Formula  Symmetry  Method  Volume-normalized absorption cross section of a small nanosphere in water (400–700 nm) [μm²/μm³]  Volume-normalized absorption cross section of a small nanosphere in water (700–1350 nm) [μm²/μm³]
Mg3VIr4  P4/mmm, #123  r2SCAN meta-GGA  9.7  4.2